Computed values

Si(100)-(2×1), with one H on each dimer atom, etch step (*Si)2(*SiH)SnH + F2(g) → (*Si)(*SiH)SnHF + *SiF (F2 breaking the Sn-Si back bond; Sn in place of the reacting Si atom), 1.18 nm² cell | HSE06-D3(BJ)//r2SCAN+rVV10 (remark: its k-points omit Γ, so the gap may be too wide) | theoretical thin-slab energy gap before the reaction step, taking surface states into account: 2.08 eV | pre-reaction highest occupied energy level of the slab with respect to vacuum: -5.39 eV | slab LUMO energy vs. vacuum before the reaction step: -3.31 eV | theoretical post-step slab gap (thin slab, incl. surface states, free of gaseous products): 2.27 eV | highest occupied eigenvalue of the reacted slab, referenced to the vacuum level, with no gas-phase products present: -5.77 eV | vacuum-referenced energy of the slab's lowest unoccupied state after reaction and desorption of any volatile product: -3.50 eV
OH-terminated SiO2(101) (α-cristobalite, single silanols, 4.9 OH nm⁻²), etch step (*O)3Si(CF3) + HCl(g) → (*O)3SiCl + CHF3(g) (HCl replacing CF3), 1.63 nm² cell | HSE06-D3(BJ)//r2SCAN+rVV10 | theoretical thin-slab energy gap before the reaction step, taking surface states into account: 7.87 eV | pre-reaction highest occupied energy level of the slab with respect to vacuum: -9.34 eV | slab LUMO energy vs. vacuum before the reaction step: -1.47 eV | theoretical thin-slab band gap including surface states at the transition state: 5.04 eV | theoretical post-step slab gap (thin slab, incl. surface states, free of gaseous products): 7.71 eV | highest occupied eigenvalue of the reacted slab, referenced to the vacuum level, with no gas-phase products present: -9.15 eV
a-Si3N4 slab carrying 4.3 F and 4.3 NH per nm² of surface, etch step (*N)2SiF2 + CH3F(g) → (*N)SiF3 + *N(CH3) (CH3F breaking the Si-N back bond; once the site has reacted with 1 HF), at the Si that starts bonded to F at 1.58, F at 1.58, N at 1.72 and N at 1.74 Å, whose 1.72 Å bond breaks, 1.16 nm² cell | HSE06-D3(BJ)//r2SCAN+rVV10 (remark: its edge-sharing tetrahedra may be unusually reactive; one patch of a glass that a learned potential made; one site of one small amorphous model; the surface is metastable, as it has a lower form) | theoretical thin-slab band gap including surface states with the products adsorbed: 5.07 eV